The reaction CoCp(CO)2 → Co(C5H5)(CO)* + CO* (CoCp(CO)2 = dicarbonyl(cyclopentadienyl)cobalt) on clean (0001) surface of ruthenium (slab cell with a surface area of 1.01 nm²) was studied in rev-vdW-DF2//r²SCAN+rVV10 (remark: not checked against measurements), where its reaction energy before product desorption, relative to the separated reactants equals -3.73 eV.